Formula  Symmetry  Functional  Result
K2ZnGeF6  #148  r2SCAN shifted to the HSE06 gap  onset of direct absorption at 1 per μm 5.52 eV; calculated onset above band gap 0.67 eV; onset of direct absorption at 10 per μm 5.53 eV; direct absorption at 589 nm 0.00 per μm; efficiency of an ideal solar cell 0.5 μm thick by direct absorption 0.0 %
Mg5Zn2  #15  DFT-r2SCAN  states at the Fermi level 0.37 per eV per atom
Ag2CrS2F  #164  r2SCAN shifted to the HSE06 gap  refractive index at long wavelengths 2.94; electronic permittivity 8.64; refractive index at 589 nm 3.93; birefringence at long wavelengths 0.174; birefringence at 589 nm 0.901; onset of direct absorption at 1 per μm 2.05 eV
Rb3TeS2  #189  r2SCAN + spin-orbit coupling  r2SCAN gap with the coupling 0.58 eV
Pd2TeSe3  C2/m  r2SCAN+rVV10  interband ε2 (3 eV) 8.1; interband ε2 (5 eV) 2.2
KAcCdSe3  P21/m  r2SCAN+rVV10  mean Bader charge (K) 0.83 e; mean Bader charge (Cd) 0.68 e; mean Bader charge (Ac) 2.00 e; mean Bader charge (Se) -1.17 e
BaCu  #166  r2SCAN+rVV10  colour CIELAB (L*) 80; colour CIELAB (a*) 6; colour CIELAB (b*) 16; colour CIELAB (C*) 17
NiAu2(CN)8·8H2O  P-1  r2SCAN+rVV10  shear modulus 8.7 GPa; Young's modulus 23.0 GPa; Poisson ratio 0.32; density 2.67 g/cm³; hydrostatic bulk modulus 17.3 GPa; universal anisotropy index 4.5
NiCu6Ga  #139  DFT-r2SCAN  unscreened plasma energy of free electrons 7.11 eV; least unscreened plasma energy over polarisations 6.11 eV; lowest plasmon 10.93 eV; plasmonic quality −ε1/ε2 at 633 nm 0.87; sunlight absorbed by an opaque piece 26 %; daylight through a 10 nm film 30 %
CaLaCuAl  #216  DFT-r2SCAN  mean Bader basin volume (Ca) 14.8 Å³; mean Bader basin volume (La) 25.8 Å³; mean Bader basin volume (Cu) 27.1 Å³; mean Bader basin volume (Al) 33.7 Å³
PtCu5Au6  #71  DFT-r2SCAN  interband ε2 (0.5 eV) 78; interband ε2 (0.75 eV) 32; interband ε2 (1 eV) 14; interband ε2 (1.25 eV) 10; interband ε2 (1.5 eV) 11; interband ε2 (2 eV) 11
Cu2HgSnTe4  I-42m  r2SCAN+rVV10  bulk modulus 52 GPa